Simulation summary

## Ba2AgAu4In3 in P-4m2, no. 115
r²SCAN results
barium 5p occupation number per atom: 6.0
band center ε_5p − EF of occupied Ba states: -13.90 eV
silver 4d occupation number per atom: 9.9
band center ε_4d − EF of occupied Ag states: -4.58 eV
gold 5d occupation number per atom: 9.7
band center ε_5d − EF of occupied Au states: -4.64 eV